Calculated properties

compound, symmetry, system, functional, lowest Γ-point phonon frequency excluding acoustic modes (imaginary reported as negative) [1/cm]
B2 ruthenium monoaluminide, -, under biaxial strain of +1.2% in the (001) plane, PBEsol, 311.3
AlNbO4, P-4m2, -, LAK, 66.88